Ca2Fe7O11 in C2/m | r²SCAN | magnetic moment: 0.00 μB per atom
CrCoCl₆ in C2 | r2SCAN+U+rVV10 | magnetic moment: 0.38 μB per atom